DFT (r2SCAN) predicts that ZnSeO4 (space group I-4) has a hole self-trapping energy of 0.75 eV and a depth of the self-trapped hole's level of 2.22 eV.
DFT (r2SCAN) gives LiMo₈Ni₇O₃₂ (space group P2) a density of 5.63 g/cm³, an energy above competing phases of 15 meV/atom, a cohesive energy of 5.39 eV/atom and a states at Fermi level of 0.21 per eV per atom.
r2SCAN+rVV10 gives LiMg2CdAlS5 (space group C2) an energy of formation of -1.41 eV/atom.
DFT (r2SCAN) gives He in an interstitial position (Heᵢ) in MgTa₂O₆ (magnesium ditantalate) (space group Pbcn) (remark: in a cell of 36 atoms) a binding energy of one added He atom of -1.40 eV and a volume that one added He atom takes up of 4.9 Å³.
G₀W₀@r2SCAN (with r2SCAN's spin-orbit coupling added) gives Ge₄HfO₁₀ (space group Pbcn) a theoretical least direct gap by G0W0 with spin-orbit coupling of 5.65 eV and a theoretical excess of the least direct gap over the band gap by G0W0 with spin-orbit coupling of 0.00 eV.
r2SCAN+rVV10 gives Cs3NbTeS3 (space group P1) (no spin) a volume of 38.1 Å³/atom.
DFT (r2SCAN) gives the (100) facet of Al₃Ba (space group Cmcm) a work function of 3.11 eV.
hybrid DFT (HSE06) gives AlAu₂GaO₄ (space group P3̄m1) a theoretical band gap of 1.36 eV.